Relaxed structures from a DFT study of Al on Ag's site at the 1/2⟨110⟩ edge dislocation in Ag (Fm-3m)

They can include metastable forms and reference structures, such as a clean host or a free molecule. Learned potentials proposed many of the starting structures, and made any amorphous part.

The defect in the dipole's cell (Ag743Al), relaxed in PBEsol with the first 502 atoms held:
744
Lattice="44.7243 0 0 0.0742 28.0606 2.4825 0 0 9.93" pbc="T T T"
Ag 17.828 1.309 0.727
Ag 14.84 1.382 0.706
Ag 21.371 8.113 0.733
Ag 26.768 0.944 0.816
Ag 29.738 0.881 0.825
Ag 32.713 0.858 0.827
Ag 35.686 0.871 0.828
Ag 38.652 0.923 0.821
Ag 41.619 1.02 0.801
Ag 23.794 1.052 0.793
Ag 20.813 1.187 0.76
Ag 2.205 8.219 0.763
Ag 18.615 8.267 0.823
Ag 4.942 8.344 0.886
Ag 15.89 8.344 0.969
Ag 7.666 8.354 1.034
Ag 10.408 8.318 1.119
Ag 13.159 8.323 1.093
Ag 7.291 3.689 1.427
Ag 10.323 3.689 1.405
Ag 13.361 3.683 1.412
Ag 16.388 3.652 1.448
Ag 22.384 3.413 1.539
Ag 1.283 3.509 1.516
Ag 19.396 3.549 1.497
Ag 4.277 3.631 1.471
Ag 28.517 10.221 1.529
Ag 31.339 10.193 1.513
Ag 34.165 10.188 1.512
Ag 36.99 10.206 1.524
Ag 39.812 10.262 1.542
Ag 28.304 3.215 1.581
Ag 31.247 3.175 1.585
Ag 34.188 3.17 1.587
Ag 37.128 3.201 1.586
Ag 25.353 3.294 1.567
Ag 40.073 3.27 1.574
Ag 43.03 3.377 1.551
Ag 25.702 10.288 1.553
Ag 22.903 10.407 1.585
Ag 42.62 10.367 1.566
Ag 20.121 10.562 1.635
Ag 39.712 17.345 1.584
Ag 25.831 17.373 1.585
Ag 17.342 10.686 1.708
Ag 23.053 17.515 1.652
Ag 20.268 17.665 1.696
Ag 17.464 17.769 1.726
Ag 14.562 10.723 1.789
Ag 8.808 5.973 2.09
Ag 11.844 5.965 2.076
Ag 14.892 5.957 2.115
Ag 32.773 19.72 2.148
Ag 17.975 5.896 2.209
Ag 5.738 5.956 2.161
Ag 30.025 19.703 2.204
Ag 35.52 19.691 2.205
Ag 41.464 5.625 2.344
Ag 23.972 5.651 2.331
Ag 44.409 5.737 2.311
Ag 21.005 5.773 2.288
Ag 2.676 5.865 2.253
Ag 32.761 12.556 2.338
Ag 27.299 19.698 2.344
Ag 38.246 19.675 2.345
Ag 29.819 5.511 2.363
Ag 32.726 5.492 2.366
Ag 35.631 5.503 2.367
Ag 38.542 5.545 2.361
Ag 26.904 5.562 2.354
Ag 27.154 12.611 2.386
Ag 29.958 12.569 2.353
Ag 35.565 12.558 2.35
Ag 38.371 12.588 2.378
Ag 24.356 12.707 2.422
Ag 41.173 12.672 2.41
Ag 21.567 12.853 2.458
Ag 18.78 12.996 2.5
Ag 24.57 19.807 2.48
Ag 40.269 26.726 2.541
Ag 25.29 26.754 2.535
Ag 22.306 26.885 2.501
Ag 19.326 27.015 2.471
Ag 16.354 27.112 2.452
Ag 15.985 13.076 2.55
Ag 21.801 19.961 2.551
Ag 18.983 20.08 2.573
Ag 31.277 26.631 2.572
Ag 34.289 26.625 2.573
Ag 37.287 26.649 2.564
Ag 28.276 26.666 2.561
Ag 19.32 1.252 3.226
Ag 13.339 1.399 3.183
Ag 16.335 1.353 3.197
Ag 31.307 7.837 3.17
Ag 34.17 7.833 3.171
Ag 25.595 7.933 3.179
Ag 28.447 7.867 3.174
Ag 37.033 7.854 3.174
Ag 39.893 7.911 3.177
Ag 22.768 8.042 3.195
Ag 42.737 8.008 3.181
Ag 0.821 8.142 3.21
Ag 28.582 14.949 3.192
Ag 31.373 14.935 3.154
Ag 34.161 14.929 3.153
Ag 36.953 14.933 3.188
Ag 25.787 15.014 3.243
Ag 39.749 14.986 3.238
Ag 28.253 0.907 3.305
Ag 31.225 0.865 3.309
Ag 34.2 0.86 3.31
Ag 37.169 0.891 3.308
Ag 25.282 0.993 3.289
Ag 40.134 0.966 3.295
Ag 22.304 1.118 3.26
Ag 43.105 1.082 3.269
Ag 19.987 8.192 3.252
Ag 3.578 8.291 3.299
Ag 22.998 15.146 3.287
Ag 20.211 15.298 3.324
Ag 17.251 8.322 3.375
Ag 6.304 8.363 3.445
Ag 17.415 15.407 3.36
Ag 20.63 22.358 3.43
Ag 17.692 22.455 3.404
Ag 14.527 8.338 3.522
Ag 23.609 22.231 3.481
Ag 9.034 8.334 3.572
Ag 11.785 8.315 3.603
Ag 26.657 22.117 3.568
Ag 38.895 22.092 3.571
Ag 29.737 22.073 3.653
Ag 32.779 22.068 3.678
Ag 35.819 22.06 3.653
Ag 5.781 3.67 3.93
Ag 8.806 3.692 3.894
Ag 11.843 3.686 3.887
Ag 14.876 3.675 3.91
Ag 32.771 17.316 3.92
Ag 35.542 17.3 3.949
Ag 23.871 3.349 4.037
Ag 41.549 3.32 4.047
Ag 44.516 3.442 4.017
Ag 20.892 3.481 4.002
Ag 2.778 3.575 3.977
Ag 17.894 3.609 3.955
Ag 27.108 10.249 4.022
Ag 29.928 10.204 4.002
Ag 32.752 10.188 3.993
Ag 35.578 10.193 3.999
Ag 38.402 10.228 4.015
Ag 24.3 10.341 4.05
Ag 41.218 10.309 4.035
Ag 27.222 17.332 4.026
Ag 30.001 17.311 3.951
Ag 38.321 17.31 4.025
Ag 26.83 3.249 4.058
Ag 29.776 3.19 4.066
Ag 32.718 3.168 4.068
Ag 35.658 3.181 4.069
Ag 38.599 3.23 4.064
Ag 44.016 10.436 4.065
Ag 21.511 10.482 4.09
Ag 24.442 17.438 4.104
Ag 18.733 10.634 4.151
Ag 15.952 10.715 4.233
Ag 21.663 17.594 4.159
Ag 18.868 17.723 4.195
Ag 22.225 24.591 4.223
Ag 19.252 24.716 4.192
Ag 13.175 10.72 4.3
Ag 31.262 24.349 4.346
Ag 34.299 24.343 4.347
Ag 28.23 24.369 4.316
Ag 37.328 24.352 4.319
Ag 25.218 24.456 4.268
Ag 16.433 5.937 4.64
Ag 7.278 5.972 4.6
Ag 10.327 5.968 4.559
Ag 13.363 5.963 4.571
Ag 31.397 19.716 4.645
Ag 34.149 19.71 4.645
Ag 19.499 5.839 4.736
Ag 4.199 5.92 4.693
Ag 28.363 5.532 4.842
Ag 31.273 5.498 4.847
Ag 34.178 5.494 4.849
Ag 37.086 5.52 4.848
Ag 25.441 5.602 4.827
Ag 40.001 5.581 4.837
Ag 22.495 5.708 4.795
Ag 42.932 5.678 4.812
Ag 1.173 5.801 4.769
Ag 31.359 12.56 4.825
Ag 34.163 12.555 4.823
Ag 36.968 12.568 4.845
Ag 28.661 19.69 4.751
Ag 36.885 19.673 4.752
Ag 28.556 12.584 4.85
Ag 39.773 12.623 4.877
Ag 25.754 12.651 4.886
Ag 22.96 12.776 4.922
Ag 25.937 19.738 4.901
Ag 17.839 27.069 4.942
Ag 20.174 12.93 4.96
Ag 17.383 13.045 5.007
Ag 23.192 19.886 5.006
Ag 20.397 20.026 5.048
Ag 26.782 26.703 5.033
Ag 38.779 26.68 5.037
Ag 23.798 26.817 5.001
Ag 20.815 26.952 4.968
Ag 29.774 26.643 5.051
Ag 32.783 26.625 5.056
Ag 35.791 26.632 5.053
Ag 32.767 14.932 5.63
Ag 35.556 14.927 5.65
Ag 20.813 1.187 5.725
Ag 17.828 1.309 5.692
Ag 14.84 1.382 5.671
Ag 29.877 7.848 5.654
Ag 32.739 7.832 5.652
Ag 35.602 7.84 5.655
Ag 27.019 7.895 5.659
Ag 38.464 7.878 5.658
Ag 24.177 7.982 5.667
Ag 41.318 7.954 5.66
Ag 21.371 8.113 5.698
Ag 44.147 8.07 5.673
Ag 2.206 8.219 5.728
Ag 29.979 14.938 5.652
Ag 38.352 14.95 5.695
Ag 27.184 14.973 5.7
Ag 24.391 15.073 5.749
Ag 26.768 0.944 5.781
Ag 29.738 0.881 5.79
Ag 32.713 0.858 5.792
Ag 35.686 0.87 5.793
Ag 38.651 0.923 5.786
Ag 41.619 1.02 5.766
Ag 23.794 1.052 5.758
Ag 18.615 8.267 5.788
Ag 21.605 15.224 5.789
Ag 18.814 15.36 5.824
Ag 4.942 8.344 5.851
Ag 15.89 8.344 5.934
Ag 22.113 22.297 5.934
Ag 19.157 22.411 5.897
Ag 7.666 8.354 5.999
Ag 25.123 22.168 6.002
Ag 10.408 8.318 6.084
Ag 13.159 8.323 6.058
Ag 28.201 22.086 6.099
Ag 37.353 22.067 6.1
Ag 31.261 22.07 6.155
Ag 34.295 22.064 6.155
Ag 4.277 3.631 6.436
Ag 7.291 3.689 6.392
Ag 10.324 3.689 6.37
Ag 13.361 3.683 6.378
Ag 16.388 3.652 6.413
Ag 31.386 17.315 6.411
Ag 34.156 17.31 6.41
Ag 28.304 3.215 6.546
Ag 25.353 3.294 6.532
Ag 40.073 3.27 6.54
Ag 22.384 3.413 6.504
Ag 43.03 3.377 6.516
Ag 1.283 3.509 6.481
Ag 19.396 3.549 6.462
Ag 28.517 10.221 6.494
Ag 31.34 10.193 6.478
Ag 34.165 10.188 6.477
Ag 36.99 10.206 6.489
Ag 25.702 10.289 6.518
Ag 39.812 10.262 6.507
Ag 42.62 10.367 6.531
Ag 28.612 17.314 6.467
Ag 36.931 17.296 6.466
Ag 39.712 17.345 6.549
Ag 25.831 17.373 6.55
Ag 31.247 3.175 6.55
Ag 34.188 3.17 6.552
Ag 37.128 3.201 6.55
Ag 22.903 10.407 6.55
Ag 20.121 10.562 6.6
Ag 23.053 17.515 6.617
Ag 17.343 10.687 6.673
Ag 20.268 17.665 6.661
Ag 17.464 17.769 6.691
Ag 23.719 24.522 6.727
Ag 20.736 24.657 6.689
Ag 17.773 24.765 6.664
Ag 14.563 10.723 6.754
Ag 32.781 24.347 6.833
Ag 35.816 24.342 6.819
Ag 26.722 24.403 6.775
Ag 29.744 24.354 6.817
Ag 38.835 24.379 6.779
Ag 11.843 5.965 7.041
Ag 5.738 5.956 7.126
Ag 8.807 5.973 7.055
Ag 14.893 5.957 7.08
Ag 32.773 19.72 7.113
Ag 2.676 5.865 7.218
Ag 17.974 5.896 7.174
Ag 30.026 19.703 7.169
Ag 35.52 19.691 7.17
Ag 29.819 5.511 7.328
Ag 32.726 5.492 7.331
Ag 35.631 5.503 7.332
Ag 38.542 5.546 7.326
Ag 26.904 5.562 7.319
Ag 41.464 5.625 7.309
Ag 23.972 5.651 7.296
Ag 44.409 5.737 7.276
Ag 21.005 5.773 7.252
Ag 29.958 12.569 7.318
Ag 32.761 12.556 7.303
Ag 35.565 12.558 7.314
Ag 38.371 12.589 7.343
Ag 27.299 19.698 7.309
Ag 38.246 19.675 7.31
Ag 27.154 12.611 7.351
Ag 24.356 12.707 7.386
Ag 41.173 12.673 7.375
Ag 21.567 12.853 7.423
Ag 24.57 19.807 7.445
Ag 19.326 27.015 7.436
Ag 16.354 27.112 7.416
Ag 18.78 12.996 7.465
Ag 15.985 13.076 7.515
Ag 21.801 19.961 7.516
Ag 18.983 20.08 7.538
Ag 31.277 26.631 7.537
Ag 34.289 26.625 7.538
Ag 37.287 26.649 7.529
Ag 28.276 26.666 7.526
Ag 40.269 26.726 7.506
Ag 25.29 26.754 7.5
Ag 22.306 26.885 7.466
Ag 13.339 1.398 8.148
Ag 31.307 7.837 8.135
Ag 34.17 7.833 8.136
Ag 25.595 7.933 8.144
Ag 28.447 7.867 8.139
Ag 37.033 7.854 8.139
Ag 39.893 7.911 8.141
Ag 42.737 8.008 8.146
Ag 31.374 14.934 8.119
Ag 34.161 14.929 8.118
Ag 22.304 1.118 8.225
Ag 43.105 1.082 8.234
Ag 19.32 1.252 8.191
Ag 16.335 1.353 8.162
Ag 22.768 8.043 8.16
Ag 0.821 8.142 8.175
Ag 19.987 8.192 8.217
Ag 28.582 14.949 8.157
Ag 36.954 14.932 8.153
Ag 25.787 15.014 8.208
Ag 39.749 14.986 8.203
Ag 28.253 0.907 8.27
Ag 31.225 0.865 8.274
Ag 34.2 0.86 8.275
Ag 37.169 0.891 8.273
Ag 25.282 0.993 8.254
Ag 40.134 0.966 8.26
Ag 3.578 8.291 8.264
Ag 17.251 8.322 8.34
Ag 22.998 15.146 8.252
Ag 20.211 15.298 8.289
Ag 17.414 15.407 8.325
Ag 6.304 8.363 8.41
Ag 23.609 22.231 8.445
Ag 20.63 22.358 8.395
Ag 17.692 22.455 8.369
Ag 9.034 8.333 8.537
Ag 14.527 8.338 8.487
Ag 26.657 22.117 8.533
Ag 38.895 22.092 8.536
Ag 11.785 8.315 8.568
Ag 29.736 22.073 8.618
Ag 32.778 22.068 8.644
Ag 35.819 22.06 8.618
Ag 2.778 3.575 8.942
Ag 17.894 3.609 8.92
Ag 5.782 3.67 8.895
Ag 8.805 3.692 8.86
Ag 11.843 3.686 8.852
Ag 14.877 3.675 8.874
Ag 30 17.311 8.915
Ag 32.771 17.316 8.884
Ag 35.542 17.3 8.913
Ag 26.83 3.249 9.023
Ag 29.776 3.19 9.031
Ag 32.718 3.168 9.033
Ag 35.658 3.181 9.034
Ag 38.599 3.23 9.029
Ag 23.871 3.349 9.002
Ag 41.55 3.319 9.012
Ag 44.516 3.442 8.982
Ag 20.893 3.481 8.967
Ag 27.108 10.249 8.987
Ag 29.928 10.204 8.967
Ag 32.752 10.188 8.958
Ag 35.578 10.193 8.964
Ag 38.402 10.228 8.98
Ag 24.3 10.341 9.015
Ag 41.218 10.309 9
Ag 44.016 10.436 9.03
Ag 27.222 17.332 8.99
Ag 38.321 17.309 8.989
Ag 21.51 10.483 9.055
Ag 18.732 10.634 9.116
Ag 24.442 17.438 9.068
Ag 21.663 17.594 9.123
Ag 15.952 10.715 9.198
Ag 18.868 17.723 9.159
Ag 25.218 24.456 9.233
Ag 22.225 24.591 9.188
Ag 19.252 24.716 9.157
Ag 13.175 10.721 9.265
Ag 31.262 24.349 9.311
Ag 34.3 24.343 9.312
Ag 28.231 24.369 9.281
Ag 37.328 24.352 9.284
Ag 10.328 5.968 9.524
Ag 13.363 5.963 9.535
Ag 16.434 5.937 9.606
Ag 7.278 5.973 9.566
Ag 31.397 19.716 9.609
Ag 34.149 19.71 9.609
Ag 1.173 5.801 9.734
Ag 19.5 5.839 9.701
Ag 4.199 5.92 9.658
Ag 28.661 19.69 9.715
Ag 36.885 19.673 9.716
Ag 28.363 5.532 9.807
Ag 31.273 5.498 9.812
Ag 34.178 5.494 9.814
Ag 37.086 5.52 9.813
Ag 25.441 5.602 9.792
Ag 40.001 5.581 9.802
Ag 22.495 5.708 9.76
Ag 42.932 5.678 9.777
Ag 28.556 12.584 9.816
Ag 31.36 12.56 9.79
Ag 34.163 12.555 9.788
Ag 36.968 12.568 9.81
Ag 39.773 12.623 9.842
Ag 25.754 12.651 9.851
Ag 22.961 12.776 9.887
Ag 20.174 12.93 9.925
Ag 25.937 19.739 9.865
Ag 20.815 26.952 9.932
Ag 17.839 27.069 9.906
Ag 17.383 13.045 9.972
Ag 23.192 19.886 9.97
Ag 20.397 20.026 10.012
Ag 29.774 26.643 10.015
Ag 32.783 26.625 10.02
Ag 35.791 26.632 10.017
Ag 26.782 26.703 9.997
Ag 38.779 26.68 10.001
Ag 23.798 26.817 9.965
Ag 29.877 7.848 10.619
Ag 32.739 7.832 10.617
Ag 35.602 7.84 10.62
Ag 27.019 7.895 10.624
Ag 38.464 7.878 10.623
Ag 24.177 7.982 10.632
Ag 41.318 7.954 10.625
Ag 44.147 8.07 10.638
Ag 29.979 14.938 10.616
Ag 32.767 14.932 10.595
Ag 35.557 14.928 10.613
Ag 38.352 14.95 10.66
Ag 27.184 14.973 10.664
Ag 24.391 15.073 10.713
Ag 21.605 15.224 10.753
Ag 18.814 15.36 10.788
Ag 22.113 22.297 10.898
Ag 19.158 22.411 10.861
Ag 25.123 22.168 10.966
Ag 28.2 22.085 11.064
Ag 31.261 22.07 11.119
Ag 34.295 22.064 11.119
Ag 37.354 22.067 11.065
Ag 28.612 17.314 11.432
Ag 31.387 17.315 11.375
Ag 34.156 17.31 11.374
Ag 36.93 17.296 11.43
Ag 17.773 24.765 11.628
Ag 26.722 24.403 11.739
Ag 38.835 24.379 11.743
Ag 23.719 24.522 11.691
Ag 20.736 24.657 11.653
Ag 32.781 24.346 11.797
Ag 35.816 24.342 11.783
Ag 29.744 24.354 11.781
Ag 2.852 1.277 0.74
Ag 5.831 1.37 0.714
Ag 8.822 1.406 0.701
Ag 11.832 1.406 0.698
Ag 44.596 1.148 0.771
Ag 0.685 10.513 1.604
Ag 3.463 10.659 1.666
Ag 6.243 10.733 1.748
Ag 42.49 17.479 1.651
Ag 0.55 17.632 1.696
Ag 3.346 17.741 1.727
Ag 6.171 17.839 1.728
Ag 14.646 17.823 1.748
Ag 9.019 10.73 1.816
Ag 11.789 10.718 1.832
Ag 9.002 17.837 1.762
Ag 11.822 17.845 1.76
Ag 43.965 12.809 2.442
Ag 7.436 27.151 2.445
Ag 10.405 27.173 2.444
Ag 13.382 27.162 2.445
Ag 2.027 12.96 2.481
Ag 4.819 13.069 2.525
Ag 40.979 19.774 2.481
Ag 43.251 26.848 2.509
Ag 1.506 26.979 2.478
Ag 4.474 27.086 2.456
Ag 7.613 13.108 2.575
Ag 10.403 13.104 2.604
Ag 13.192 13.098 2.594
Ag 43.75 19.926 2.554
Ag 1.846 20.052 2.573
Ag 4.702 20.14 2.555
Ag 7.536 20.187 2.56
Ag 10.406 20.202 2.584
Ag 13.271 20.192 2.583
Ag 16.133 20.155 2.579
Ag 1.361 1.215 3.238
Ag 4.341 1.329 3.208
Ag 7.324 1.393 3.188
Ag 10.327 1.409 3.181
Ag 42.54 15.107 3.28
Ag 0.603 15.26 3.317
Ag 3.396 15.384 3.351
Ag 6.198 15.463 3.378
Ag 9.002 15.477 3.41
Ag 11.806 15.477 3.414
Ag 14.611 15.459 3.394
Ag 0.197 22.325 3.434
Ag 3.14 22.427 3.402
Ag 6.052 22.507 3.399
Ag 8.955 22.532 3.385
Ag 11.865 22.539 3.388
Ag 14.773 22.514 3.392
Ag 41.943 22.197 3.485
Ag 2.074 10.59 4.115
Ag 41.102 17.405 4.103
Ag 4.853 10.709 4.188
Ag 43.881 17.557 4.158
Ag 1.95 17.696 4.196
Ag 4.761 17.792 4.211
Ag 7.582 17.838 4.229
Ag 10.408 17.847 4.246
Ag 13.233 17.837 4.238
Ag 16.056 17.801 4.22
Ag 43.329 24.556 4.23
Ag 1.579 24.682 4.196
Ag 4.53 24.783 4.178
Ag 7.473 24.843 4.169
Ag 16.297 24.804 4.175
Ag 10.409 24.863 4.166
Ag 13.352 24.853 4.17
Ag 7.632 10.739 4.269
Ag 10.405 10.721 4.314
Ag 40.338 24.427 4.273
Ag 42.57 12.736 4.908
Ag 0.634 12.886 4.943
Ag 39.61 19.711 4.901
Ag 2.99 27.04 4.948
Ag 5.955 27.125 4.932
Ag 14.869 27.142 4.929
Ag 8.921 27.169 4.927
Ag 11.894 27.172 4.927
Ag 3.421 13.021 4.985
Ag 6.216 13.096 5.033
Ag 42.357 19.851 5.009
Ag 41.76 26.784 5.007
Ag 44.741 26.915 4.975
Ag 9.009 13.106 5.077
Ag 11.797 13.102 5.087
Ag 14.588 13.091 5.057
Ag 0.429 19.993 5.05
Ag 3.269 20.101 5.058
Ag 17.56 20.122 5.059
Ag 6.118 20.168 5.062
Ag 8.973 20.198 5.066
Ag 11.84 20.2 5.067
Ag 14.704 20.177 5.064
Ag 44.595 1.148 5.737
Ag 2.852 1.277 5.705
Ag 5.831 1.371 5.678
Ag 8.822 1.407 5.665
Ag 11.833 1.406 5.664
Ag 41.146 15.039 5.743
Ag 43.933 15.183 5.782
Ag 1.998 15.33 5.817
Ag 4.796 15.43 5.847
Ag 16.013 15.439 5.86
Ag 7.601 15.472 5.879
Ag 10.405 15.48 5.898
Ag 13.209 15.47 5.889
Ag 43.44 22.262 5.94
Ag 1.671 22.38 5.896
Ag 4.596 22.467 5.884
Ag 7.506 22.519 5.875
Ag 10.412 22.54 5.867
Ag 13.318 22.53 5.873
Ag 16.231 22.489 5.879
Ag 40.429 22.137 6.005
Ag 0.685 10.512 6.569
Ag 3.463 10.66 6.632
Ag 42.491 17.479 6.616
Ag 8.941 24.86 6.649
Ag 6.243 10.734 6.713
Ag 0.551 17.63 6.661
Ag 3.356 17.751 6.689
Ag 6.171 17.811 6.701
Ag 8.993 17.847 6.724
Ag 11.822 17.844 6.725
Ag 14.645 17.823 6.713
Ag 41.836 24.488 6.733
Ag 0.095 24.621 6.695
Ag 3.057 24.739 6.667
Ag 6.002 24.812 6.656
Ag 14.824 24.833 6.654
Ag 11.88 24.863 6.651
Ag 9.019 10.73 6.781
Ag 11.79 10.718 6.797
Ag 43.965 12.809 7.408
Ag 2.027 12.961 7.446
Ag 40.979 19.774 7.447
Ag 1.505 26.981 7.444
Ag 4.474 27.087 7.422
Ag 7.436 27.151 7.411
Ag 10.406 27.175 7.41
Ag 13.382 27.162 7.41
Ag 4.819 13.07 7.491
Ag 7.613 13.108 7.541
Ag 43.75 19.925 7.519
Ag 1.846 20.052 7.54
Ag 13.271 20.192 7.548
Ag 16.133 20.155 7.544
Ag 43.251 26.848 7.474
Ag 10.403 13.105 7.569
Ag 13.192 13.099 7.559
Ag 4.701 20.14 7.562
Ag 7.535 20.187 7.568
Ag 10.406 20.201 7.551
Ag 10.326 1.409 8.146
Ag 1.362 1.214 8.204
Ag 4.341 1.331 8.174
Ag 7.325 1.394 8.153
Ag 42.54 15.107 8.246
Ag 0.603 15.261 8.282
Ag 3.398 15.392 8.316
Ag 6.198 15.462 8.35
Ag 8.968 22.542 8.348
Ag 9.001 15.484 8.375
Ag 11.806 15.478 8.379
Ag 14.61 15.459 8.359
Ag 0.198 22.324 8.4
Ag 3.126 22.436 8.366
Ag 6.053 22.481 8.37
Ag 11.865 22.539 8.354
Ag 14.774 22.514 8.358
Ag 41.942 22.197 8.45
Ag 2.074 10.591 9.08
Ag 41.103 17.405 9.067
Ag 43.883 17.558 9.124
Ag 4.533 24.779 9.141
Ag 7.469 24.838 9.134
Ag 16.297 24.804 9.14
Ag 10.411 24.866 9.134
Ag 13.352 24.852 9.135
Ag 4.852 10.709 9.153
Ag 7.633 10.738 9.234
Ag 1.954 17.698 9.158
Ag 4.772 17.811 9.188
Ag 10.404 17.849 9.208
Ag 13.231 17.837 9.204
Ag 16.055 17.801 9.185
Ag 7.574 17.854 9.205
Ag 40.338 24.426 9.238
Ag 43.33 24.555 9.195
Ag 1.577 24.685 9.164
Ag 10.405 10.722 9.279
Ag 42.57 12.736 9.873
Ag 0.633 12.886 9.908
Ag 3.422 13.023 9.95
Ag 39.611 19.71 9.866
Ag 44.74 26.916 9.941
Ag 2.992 27.038 9.913
Ag 5.955 27.128 9.896
Ag 14.869 27.142 9.894
Ag 8.918 27.167 9.892
Ag 11.895 27.173 9.893
Ag 6.216 13.094 9.999
Ag 9.008 13.108 10.042
Ag 14.588 13.092 10.022
Ag 42.359 19.851 9.974
Ag 0.435 19.993 10.016
Ag 3.29 20.101 10.024
Ag 17.56 20.122 10.024
Al 6.119 20.167 10.025
Ag 8.953 20.197 10.03
Ag 11.834 20.2 10.032
Ag 14.702 20.177 10.029
Ag 41.76 26.783 9.972
Ag 11.797 13.101 10.051
Ag 41.146 15.038 10.707
Ag 43.933 15.184 10.747
Ag 1.997 15.328 10.78
Ag 4.797 15.433 10.812
Ag 16.013 15.439 10.825
Ag 7.599 15.477 10.843
Ag 4.61 22.452 10.836
Ag 7.489 22.496 10.826
Ag 10.407 22.538 10.836
Ag 13.316 22.53 10.837
Ag 16.23 22.489 10.844
Ag 10.405 15.478 10.861
Ag 13.209 15.471 10.854
Ag 43.442 22.262 10.903
Ag 1.676 22.379 10.866
Ag 40.43 22.137 10.971
Ag 3.062 24.732 11.63
Ag 6.003 24.814 11.615
Ag 14.824 24.833 11.619
Ag 8.935 24.85 11.612
Ag 11.88 24.861 11.616
Ag 41.837 24.488 11.698
Ag 0.096 24.621 11.66
